DFT results

PtPdGe (Amm2, No. 38); LAK (remark: doubtful: it includes the strain energy of another functional's geometry); E_form: -0.41 eV/atom
Pb2CGe (R3m, No. 160); WC (remark: doubtful: it includes the strain energy of another functional's geometry); E_form: 1.04 eV/atom